We ran HSE06 on Sn8AuAg in C222, No. 21 (biaxial ε∥ = -2%, (100) plane) (remark: doubtful) and found that its E_strain is 5.926 meV per atom.
When HgSc2Se2Te2 in C2 (+3% biaxial strain in the (001) plane, other dimensions held) is calculated with r²SCAN, the E_strain is 9.402 meV per atom and the half-trace of the in-plane stress tensor (compression negative) is 1.393 GPa.
When cubic GaSb ([001]–[110] shear strain: +3.6%) is calculated with PET-OMAD-S (machine-learned potential), the E_strain is 4.015 meV per atom and the shear stress is 1.252 GPa.
When Ba2InPO6 in Fm-3m (+1.5% biaxial strain in the (001) plane) is calculated with GGA-PBEsol, the E_strain is 4.595 meV per atom and the half-trace of the in-plane stress tensor (compression negative) is 3.897 GPa.
We ran r2SCAN+D3(BJ)-ATM on InGa2Al3As6 in P3m1 (+4.5% biaxial strain in the (0001) plane) and found that its E_strain is 45.30 meV per atom and its half-trace of the in-plane stress tensor (compression negative) is 6.354 GPa.
When Zn4SeSPo2 in I-4 (+3% uniaxial strain along [110], other dimensions held) is calculated with GAM, the E_strain is 4.436 meV per atom and the stress along the uniaxial loading direction (positive for tension) is 1.798 GPa.
When φ-In2Ag (biaxial ε∥ = -4.5%, (110) plane) is calculated with r2SCAN+D4+SOC (remark: doubtful), the E_strain is 17.96 meV per atom.
When Ta2O5 in Pmmn, No. 59 (biaxial ε∥ = -2%, (001) plane) is calculated with TM, the E_strain is 16.18 meV per atom and the half-trace of the in-plane stress tensor (compression negative) is -8.899 GPa.
When zinc blende ZnSe (+1% [110] uniaxial strain) is calculated with SCAN, the E_strain is 0.386 meV per atom and the stress along the uniaxial loading direction (positive for tension) is 0.801 GPa.
When wurtzite BeO (biaxial ε∥ = -1%, (10-10) plane) is calculated with PET-MAD-S 1.6 (machine-learned potential), the E_strain is 2.108 meV per atom and the half-trace of the in-plane stress tensor (compression negative) is -5.100 GPa.
We ran GGA-PBEsol on Li7TaO6 in R3 (-2.25% biaxial strain in the (11-20) plane) and found that its E_strain is 5.460 meV per atom and its half-trace of the in-plane stress tensor (compression negative) is -4.251 GPa.
We ran WC on ordered CaS0.5Se0.5 in R-3m, No. 166 (biaxial ε∥ = -0.75%, (0001) plane) and found that its E_strain is 1.052 meV per atom and its half-trace of the in-plane stress tensor (compression negative) is -0.814 GPa.
We ran r²SCAN on In5PAs2Sb2 in Imm2 (+3.6% shear strain between [100] and [001]) and found that its E_strain is 4.250 meV per atom and its shear stress is 1.250 GPa.
We ran MACE-MPA-0 (machine-learned potential) on In3GaP2Sb2 in C2 (+1% biaxial strain in the (100) plane) and found that its E_strain is 1.109 meV per atom and its half-trace of the in-plane stress tensor (compression negative) is 0.607 GPa.
When GaCoMn2 in F-43m, No. 216 (biaxial ε∥ = +2.4%, (111) plane) is calculated with HSE06 (remark: doubtful), the E_strain is 9.110 meV per atom and the half-trace of the in-plane stress tensor (compression negative) is 3.937 GPa.
When CsAuF6 in R-3m (+1% biaxial strain in the (0001) plane, other dimensions held) is calculated with GGA-PBEsol, the E_strain is 0.334 meV per atom and the half-trace of the in-plane stress tensor (compression negative) is 0.273 GPa.